At the transition-state theory on r2SCAN+rVV10 level, the reaction Al-O + H2O → Al-OH + H-O of one molecule with one Al-O bond in glassy HfAl2O5 (for cleavage of an individual 1.71 Å Al–O bond chosen for a low-lying transition state, target Al bearing 4 O, departing O shared by 2 Al and 1 Hf at 123° and 128° to that bond) (remark: not checked against measurements; a learned potential made the glass; other bonds change too; the attacked bond doesn't fully break; no tunnelling or back reaction) shows a lg A at 25 °C (prefactor A in s⁻¹, incl. ZPVE contribution) of 14.2, a lg A at 400 °C (prefactor A in s⁻¹, incl. ZPVE contribution) of 13.6 and a lg A at 900 °C (prefactor A in s⁻¹, incl. ZPVE contribution) of 13.5. According to rev-vdW-DF2, the elementary step *SiH3Cl → *SiH2Cl + *H on the Si/Ti-terminated (131) facet of TiSi2 (C54 structure, a < b < c) (remark: it probably has a faster way to split) has a Si-H bond length in the transition state (breaking bond) of 1.91 Å, a magnitude of the imaginary frequency at the transition state in the rigid-slab approximation of 209 cm⁻¹, a net Bader charge of the adsorbate at the transition state of -0.84 e and a ΔZPE‡ (forward) of -0.07 eV.